We ran WC on GaAlPSb (I212121) (+5.4% shear strain between [100] and [001]) and found that its computed VBM–CBM gap is 0.23 eV.
When VMo3N4 (P2/m) is calculated with LDA, the density of states within about 0.2 eV of the Fermi energy is 0.509 states/eV per atom.
When Al4Se3S (P3m1) is calculated with PET-OMAD-S+D3(BJ) (machine-learned potential), the G_VRH is 22.56 GPa, the VRH Young's modulus is 56.55 GPa, the elastic constant C11 is 95.79 GPa, the elastic constant C12 is 30.74 GPa, the elastic constant C13 is 14.91 GPa and the elastic constant C33 is 52.24 GPa.
We ran GW (G0W0 from LDA) on 3C-SiC (F-43m) and found that its computed E_g^dir is 5.699 eV. In experiments on it, the smallest direct gap is 6.0 eV (cubic, 300 K).
When Fe3O4 (F-43m) is calculated with LDA+U, the computed VBM–CBM gap is 0.00 eV.
We ran PBEsol on PbCaTi2O6 (R3m) and found that its computed E_g^dir is 2.427 eV.
We ran PBE on W2MoO9 (Cmmm) (+2% biaxial strain in the (010) plane, other dimensions held) and found that its computed VBM–CBM gap is 0.22 eV.
We ran LDA on CsRbMgSe2 (P-4m2) and found that its elastic constant C13 is 19.12 GPa, its elastic constant C33 is 45.80 GPa, its elastic constant C44 is 10.98 GPa, its ν (Hill average) is 0.326, its longitudinal wave speed c_L in a polycrystal is 3.237 km/s and its polycrystalline shear wave velocity is 1.643 km/s.
We ran SevenNet-l3i5 (machine-learned potential) on Ni4Ge3Si3 (P-6m2) and found that its formation energy is -0.30 eV/atom.
When InScZnO4 (R3m) (-1.6% biaxial strain in the (11-20) plane) is calculated with PBEsol, the length of lattice vector a is 3.375 angstrom, the unit-cell edge length c is 26.00 angstrom, the volumetric mass density is 5.527 g/cc, the mean NN distance is 2.014 angstrom, the shortest center-to-vertex distance in the O coordination polyhedron is 1.955 angstrom and the longest O–neighbour distance in the first coordination sphere is 2.242 angstrom.
When fluorite-type CoSi2 (+2% uniaxial strain along [111]) is calculated with PBE, the density of states within about 0.2 eV of the Fermi energy is 0.359 states/eV per atom, the mean Fermi velocity ⟨v_F⟩ is 7.175 10⁵ m/s, the strain energy is 3.418 meV per atom and the uniaxial stress (tension positive) is 4.194 GPa.
When TiSn3O8 (Cmmm) is calculated with PBEsol, the low-frequency dielectric constant is 20.8.